{"compound": "supported Cu_5 cluster on bare α-MoO3(010)", "system": "lowest-energy isomer identified, without surface reaction", "method": "rev-vdW-DF2", "remark": "the same calculation in r2SCAN+rVV10 missed its lab check; may include a change of the surface itself; includes a change of depth between the clusters", "detachment energy of one atom to an isolated adatom [eV]": -0.70, "splitting energy into 3-atom + 2-atom adsorbed clusters [eV]": -0.24}
{"compound": "In_5/TiO2(110) (rutile, clean surface)", "system": "lowest-energy isomer identified, without surface reaction", "method": "rev-vdW-DF2", "remark": "the same calculation in r2SCAN+rVV10 missed its lab check; a larger cell may hold a lower, longer shape; the program warned about an electronic state; depends on the slab's thickness", "detachment energy of one atom to an isolated adatom [eV]": -0.62}
{"compound": "Mn4 cluster adsorbed on clean GaAs(110)", "system": "lowest-energy isomer identified, without surface reaction", "method": "r2SCAN+rVV10", "remark": "this method missed its lab check; may include a change of the surface itself; an atom lies within the surface; includes a change of depth between the clusters; rests on an intact structure that is metastable against reacting with the surface; its magnetic state differs between methods", "detachment energy of one atom to an isolated adatom [eV]": 0.28}
{"compound": "Cu_3 cluster on Si(111):H with each top-layer Si atom bonded to one H", "system": "lowest-energy isomer identified, without surface reaction", "method": "rev-vdW-DF2", "remark": "the same calculation in r2SCAN+rVV10 missed its lab check; an atom lies within the surface; includes the cost of raising sunken adatoms to the surface; includes a change of depth between the clusters; rests on an intact structure that is metastable against reacting with the surface", "detachment energy of one atom to an isolated adatom [eV]": 0.63}